When Mg$_2$NiI$_6$ [P$\bar{3}$1m, trigonal] is calculated with r2SCAN+U+rVV10 shifted to the HSE06 gap, the index of refraction at 589 nm for light polarized perpendicular to the c-axis is 2.25 and the refractive index along the c axis at 589 nm is 2.18. When C24H12 [P21/c] is calculated with r2SCAN+rVV10 shifted to the HSE06 gap, the real part of the refractive index for E ∥ b at 589 nm is 2.24, the refractive index along the c axis at 589 nm is 2.28 and the RI (589 nm, ⊥ bc plane) is 2.75. When CeP$_2$O$_6$F$_2$ [P$\bar{3}$m1, trigonal] is calculated with r2SCAN+rVV10 shifted to the HSE06 gap, the index of refraction at 589 nm for light polarized perpendicular to the c-axis is 1.87 and the refractive index along the c axis at 589 nm is 1.69. When Cu$_2$MoSe$_4$ [I$\bar{4}$2m, tetragonal] is calculated with r2SCAN+rVV10 shifted to the HSE06 gap, the index of refraction at 589 nm for light polarized perpendicular to the c-axis is 4.26 and the refractive index along the c axis at 589 nm is 4.11. When LiMn$_3$Al$_2$O$_6$(OH)$_6$ [C2/m, monoclinic] is calculated with r2SCAN+U+rVV10 shifted to the HSE06 gap, the refractive index along the c axis at 589 nm is 1.87, the RI (589 nm, ⊥ bc plane) is 2.05 and the real part of the refractive index for E ∥ b at 589 nm is 2.14. When Ca$_5$CrN$_5$ [C2/m, monoclinic] is calculated with r2SCAN shifted to the HSE06 gap, the refractive index n for 589 nm light polarised nearly normal to the b–c plane is 2.33, the real part of the refractive index for E ∥ b at 589 nm is 2.48 and the RI at 589 nm (9° from the c axis) is 3.11. We ran r2SCAN+rVV10 shifted to the HSE06 gap on C$_{14}$H$_{10}$ClN$_3$S$_2$ [P2$_1$, monoclinic] and found that its real part of the refractive index for E ∥ b at 589 nm is 1.83, its 589 nm refractive index along an indicatrix axis inclined at 25° to a is 1.93 and its RI at 589 nm (31° from the c axis) is 2.04. We ran r2SCAN+rVV10 shifted to the HSE06 gap on Sr2Cu2ThSe5 [C2/m] and found that its 589 nm refractive index along an indicatrix axis inclined at 6° to a is 2.81, its real part of the refractive index for E ∥ b at 589 nm is 2.95 and its refractive index at 589 nm nearly normal to the ab plane is 2.95. We ran r2SCAN+rVV10 shifted to the HSE06 gap on RbMgMnTe$_3$ [P2$_1$/m, monoclinic] and found that its 589 nm refractive index along an indicatrix axis inclined at 13° to a is 2.23, its real part of the refractive index for E ∥ b at 589 nm is 2.27 and its RI at 589 nm (30° from the c axis) is 2.57. We ran r2SCAN+rVV10 shifted to the HSE06 gap on Rb$_2$PaI$_2$Cl$_4$ [I4/mmm, tetragonal] and found that its index of refraction at 589 nm for light polarized perpendicular to the c-axis is 1.74 and its refractive index along the c axis at 589 nm is 1.79. When Cs2ZrBi2 [Ibam] is calculated with r2SCAN+rVV10 shifted to the HSE06 gap, the refractive index n along [100] at λ = 589 nm is 2.69, the real part of the refractive index for E ∥ b at 589 nm is 2.63 and the refractive index along the c axis at 589 nm is 3.61. We ran r2SCAN+U shifted to the HSE06 gap on Tl$_2$U$_3$WO$_{12}$ [P$\bar{1}$, triclinic] and found that its RI at 589 nm (31° from the c axis) is 2.11, its n (λ = 589 nm, E at 52° to b) is 2.12 and its RI at 589 nm (59° from the c axis) is 2.14. We ran r2SCAN+rVV10 shifted to the HSE06 gap on C$_{13}$H$_6$O$_4$S$_5$ [Cm, monoclinic] and found that its 589 nm refractive index along an indicatrix axis inclined at 18° to a is 1.73, its real part of the refractive index for E ∥ b at 589 nm is 2.35 and its RI at 589 nm (46° from the c axis) is 2.49. When LaZnCl$_5$ [C2/c, monoclinic] is calculated with r2SCAN+rVV10 shifted to the HSE06 gap, the real part of the refractive index for E ∥ b at 589 nm is 1.72, the 589 nm refractive index along an indicatrix axis inclined at 8° to a is 1.72 and the refractive index at 589 nm nearly normal to the ab plane is 1.74. We ran r2SCAN+rVV10 shifted to the HSE06 gap on PtTeICl [P2$_1$/m, monoclinic] and found that its 589 nm refractive index along an indicatrix axis inclined at 6° to a is 4.76, its real part of the refractive index for E ∥ b at 589 nm is 5.24 and its refractive index at 589 nm nearly normal to the ab plane is 5.34. We ran r2SCAN+rVV10 shifted to the HSE06 gap on BaAu2SiSe3S [P1] and found that its RI at 589 nm (40° from the c axis) is 2.72, its RI at 589 nm (55° from the c axis) is 2.86 and its 589 nm refractive index along an indicatrix axis inclined at 21° to a is 2.94. We ran r2SCAN+U shifted to the HSE06 gap on CrSnO4 [P21/c] and found that its refractive index at 589 nm nearly normal to the ab plane is 2.76, its real part of the refractive index for E ∥ b at 589 nm is 2.91 and its 589 nm refractive index along an indicatrix axis inclined at 3° to a is 2.90. When SrCo$_2$(PO$_4$)$_2$ [P$\bar{1}$, triclinic] is calculated with r2SCAN+U shifted to the HSE06 gap, the n (λ = 589 nm, E at 4° to b) is 1.72, the RI at 589 nm (20° from the c axis) is 1.74 and the refractive index n for 589 nm light polarised nearly normal to the b–c plane is 1.76. When KLiPaSe$_3$ [Cmcm, orthorhombic] is calculated with r2SCAN+rVV10 shifted to the HSE06 gap, the refractive index n along [100] at λ = 589 nm is 2.40, the real part of the refractive index for E ∥ b at 589 nm is 2.18 and the refractive index along the c axis at 589 nm is 2.33. We ran r2SCAN+rVV10 shifted to the HSE06 gap on Cs$_2$K$_2$HgBi$_2$ [R$\bar{3}$m, rhombohedral] and found that its index of refraction at 589 nm for light polarized perpendicular to the c-axis is 2.63 and its refractive index along the c axis at 589 nm is 5.06. We ran r2SCAN shifted to the HSE06 gap on KCu$_3$Te$_2$ [C2/m, monoclinic] and found that its real part of the refractive index for E ∥ b at 589 nm is 3.14, its RI at 589 nm (33° from the c axis) is 3.13 and its 589 nm refractive index along an indicatrix axis inclined at 54° to a is 3.31. We ran r2SCAN+rVV10 shifted to the HSE06 gap on Sn$_2$GeS$_4$ [P2$_1$/c, monoclinic] and found that its real part of the refractive index for E ∥ b at 589 nm is 3.04, its 589 nm refractive index along an indicatrix axis inclined at 8° to a is 3.04 and its refractive index at 589 nm nearly normal to the ab plane is 3.15. When CdNi2F6 [P42/mnm] is calculated with r2SCAN+U shifted to the HSE06 gap, the index of refraction at 589 nm for light polarized perpendicular to the c-axis is 1.56 and the refractive index along the c axis at 589 nm is 1.58. We ran r2SCAN shifted to the HSE06 gap on Na$_2$CoS$_2$ [Ibam, orthorhombic] and found that its refractive index n along [100] at λ = 589 nm is 2.07, its real part of the refractive index for E ∥ b at 589 nm is 2.02 and its refractive index along the c axis at 589 nm is 2.27.